Computed values

Formula; Case; Functional; Ti–C distance for the 3 nearest C atoms among the neighbors of Ti and of its initial site [angstrom]; k_stretch(Ti–C) for the 3 nearest C neighbouring Ti or its starting site [eV/Å²]; Ti–Si distance for the 3 nearest Si atoms among the neighbors of Ti and of its initial site [angstrom]; k_stretch(Ti–Si) for the 3 nearest Si neighbouring Ti or its starting site [eV/Å²]; Interatomic distance between Ti and the 4th nearest of the silicon atoms neighboring it or its starting position [angstrom]; Radial force constant for the 4th shortest Ti–Si contact (counting Si atoms neighbouring Ti or its unrelaxed site) [eV/Å²]
3C-SiC; titanium dopant on a carbon site, +1 charge state, spin 1/2, Ti relaxed to an interstitial-like position next to its vacated site; r2SCAN meta-GGA; 2.17; 6.2; 2.28; 14.6; 2.93; 0.0